Within B3LYP, calcium chloride (CaCl2) (P4_2/mnm) (at 3 GPa) is found to have a calculated minimum direct band gap of 7.232 eV. As measured, CaCl2 (Pnnm) at ambient pressure has a band gap of 10.5 eV (single crystal, XPS and quantum yield).
InAlPBi (R3m) (-4.5% biaxial strain in the (0001) plane, other dimensions held) was studied in r²SCAN (remark: doubtful: the gap is so narrow that the bands may be crossed or inverted), where its calculated minimum direct band gap equals 0.048 eV.